Task: estimate the PBEsol result for neutral Li on the Sb site in NaLi2Sb [Fm-3m, cubic] (32-atom supercell) (remark: doubtful: the moment doesn't fit the electron count, so bands are partly filled on this k-mesh).
Answer: net spin magnetisation per cell 0.846 Bohr magnetons and largest atomic spin magnetic moment 0.136 Bohr magnetons

Task: estimate the r²SCAN+rVV10 result for the LaCrS3(001) surface [Pnma, orthorhombic] (6.5 Å thick film).
Answer: surface energy 1.1 J/m²

Q: What does HSE06 give for substitutional P on the As site in Pt5NiAs [Pmmm, orthorhombic] (1 of 4 replaced)?
A: The net spin magnetisation per cell is 0.000 Bohr magnetons.

Q: What does r2SCAN give for substitutional Ga on the Zn site in ordered Cd0.5Zn0.5O [I-42d, tetragonal] (1 of 8 replaced)?
A: The energy of substitution is -1.1 eV.

Q: What does rMS-RPBEl give for SrAuAs [P-6m2, hexagonal]?
A: The density of states within about 0.4 eV of the Fermi energy is 0.213 states/eV per atom.

Task: estimate the HSE06 result for the MnRhCoZn(110) surface [F-43m, cubic] (4.1 Å thick film) (remark: doubtful: it includes the strain energy of another functional's geometry).
Answer: surface energy 1.2 J/m²

Task: estimate the r2SCAN result for the Rb2VCl3F(100) surface [Immm, orthorhombic] (10.5 Å thick film) (remark: not the ground state).
Answer: magnetic moment 0.4 Bohr magnetons per atom

Task: estimate the r2SCAN result for the Zr2CoSi2(010) surface [C2/m, monoclinic] (3.8 Å thick film).
Answer: density of states within about 0.2 eV of the Fermi energy 0.987 states/eV per atom

Q: What does HSE06 give for substitutional Ag on the Cu site in CuTa2O6 [Imm2, orthorhombic] (1 of 4 replaced)?
A: The calculated energy of the lowest unoccupied state relative to the highest occupied state is 0.158 eV and the largest atomic spin magnetic moment is 0.712 Bohr magnetons.

Q: What does r²SCAN+rVV10 give for the SrFeRhAs2(100) surface [I-4m2, tetragonal] (6.0 Å thick film)?
A: The density of states within about 0.2 eV of the Fermi energy is 0.393 states/eV per atom, the spin polarization around the Fermi energy is -2.55 % and the largest atomic spin magnetic moment is 2.672 Bohr magnetons.

Q: What does rVV10 give for substitutional As on the S site (site 4 of 4) in ordered W0.75Mo0.25SSe0.5Te0.5 [P3m1, trigonal] (1 of 16 replaced) (remark: doubtful)?
A: The net spin magnetisation per cell is 0.229 Bohr magnetons and the largest atomic spin magnetic moment is 0.029 Bohr magnetons.

Task: estimate the PET-OMAD-S (machine-learned potential) result for In2AlAs3 [C2, monoclinic].
Answer: arithmetic mean of the Voigt and Reuss shear moduli 27.30 GPa, E_Hill 70.71 GPa, ν_H 0.295 and empirically estimated Vickers hardness 4.122 GPa

Task: estimate the r²SCAN+SOC result for Zn substituting for Mg in MgZr2N3 [Pnma] (1 in 8) (remark: doubtful: it includes the strain energy of another functional's geometry).
Answer: energy of substitution 2.4 eV

Task: estimate the rev-vdW-DF2 result for substitutional Bi on the Sn site in AuSn2 [C2/c, monoclinic] (1 of 16 replaced).
Answer: density of states within about 0.4 eV of the Fermi energy 0.451 states/eV per atom

Q: What does LDA give for the ZnIn8(100) surface [I4/mmm, tetragonal] (9.9 Å thick film) (remark: doubtful: it includes the strain energy of another functional's geometry)?
A: The surface energy is 0.6 J/m².

Q: What does LDA give for the (001) surface of HfAgZn [P4/nmm] (10.7 Å film)?
A: The vacuum work function is 4.4 eV.

Task: estimate the r2SCAN result for ordered NpAs0.25P0.75 [Im-3m, cubic].
Answer: density of states within about 0.4 eV of the Fermi energy 0.990 states/eV per atom, spin polarization around the Fermi energy 88.92 % and largest atomic spin magnetic moment 3.689 Bohr magnetons

Task: estimate the PBEsol result for the Au8Ga2Sb(110) surface [C2/m, monoclinic] (7.5 Å thick film) (remark: doubtful).
Answer: density of states within about 0.2 eV of the Fermi energy 0.272 states/eV per atom

Task: estimate the r2SCAN result for neutral Al on the Zn site in Pt5ZnAl2 [Cmmm, orthorhombic] (32-atom supercell).
Answer: avg. 1NN radial relaxation around the defect (+ outward, − inward) -0.011 Å and largest displacement of a host atom 0.044 Å

Q: What does PBEsol give for Ca6Pd5Ag [Cmmm, orthorhombic]?
A: The elastic Debye temperature θ_D is 246.8 K.

Task: estimate the r²SCAN+D3(BJ)-ATM result for a neutral Pd-on-Zr antisite (site 2 of 2) in ZrPdAs [P63/mmc] (36-atom cell, from the pure elements) (remark: doubtful).
Answer: ΔE_f 2.4 eV

Q: What does r2SCAN give for Ga5AlP5As [P1, triclinic]?
A: The unit-cell edge length a is 3.872 Å, the b lattice parameter is 6.821 Å and the cell length c is 10.25 Å.

Q: What does r2SCAN give for La2Cu9Mn3P7 [P-6, hexagonal] (remark: not the ground state)?
A: The density of states within about 0.4 eV of the Fermi energy is 0.212 states/eV per atom, the spin polarization around the Fermi energy is -0.98 % and the largest atomic spin magnetic moment is 4.146 Bohr magnetons.

Q: What does PBEsol give for neutral Al on the Ag site (12-fold site) in Ag2Al [P-62m, hexagonal] (27-atom supercell) (remark: doubtful)?
A: The density of states within about 0.4 eV of the Fermi energy is 0.292 states/eV per atom.

Q: What does MGGAC give for the (101) surface of CaNi4Si2 [I4/mcm] (12.7 Å film)?
A: The vacuum work function is 3.8 eV.

Task: estimate the HISS result for a neutral missing O atom (2-fold site) in CsVS2O8 [P-3, trigonal] (36-atom supercell).
Answer: calculated energy of the lowest unoccupied state relative to the highest occupied state 4.131 eV, net spin magnetisation per cell 6 Bohr magnetons and largest atomic spin magnetic moment 1.662 Bohr magnetons

Q: What does PBEsol give for neutral Sr on the Ba site in ordered Ba0.5Sr0.5PdZn [P-3m1, trigonal] (24-atom supercell)?
A: The density of states within about 0.4 eV of the Fermi energy is 0.411 states/eV per atom.

Q: What does PBEsol give for Fe substituting for Mn in V2MoMn [Fm-3m] (1 in 8)?
A: The density of states within about 0.4 eV of the Fermi energy is 0.620 states/eV per atom.

Q: What does TM give for the (100) surface of Pt2NiZn [I4/mmm] (9.7 Å film)?
A: The calculated electronic band gap is 0.0 eV.

Q: What does r2SCAN give for MgGa2Se2Te2 [C2]?
A: The calculated largest E_g near the Fermi energy is 1.960 eV and the calculated energy of the lowest unoccupied state relative to the highest occupied state is 1.960 eV.

Task: estimate the r2SCAN result for ordered CaY2Al0.5Ga0.5O [I4/mmm, tetragonal].
Answer: formation enthalpy -1.5 eV/atom

Task: estimate the MACE-MPA-0 (machine-learned potential) result for Li4TaNbV2S8 [Imm2].
Answer: volume 16 A^3/atom